When KBC (space group P6_3/mmc) is calculated with LAK, the calculated smallest direct gap is 1.183 eV.
When NbMoSe2Te2 (space group P3m1) is calculated with r²SCAN+rVV10, the lowest optical phonon at the zone centre (negative if imaginary) is 21.64 cm⁻¹.
We ran HSE06 on TaAu5 (space group C2/m) (+3% biaxial strain in the (001) plane) and found that its volume is 18 Å³/atom.
When Ca2SiS4 (space group Ama2) is calculated with r²SCANh, the calculated band gap is 4.2 eV.